At the r2SCAN+rVV10 level, F3N (I-43d) shows a net spin moment of 0.0 μB/atom.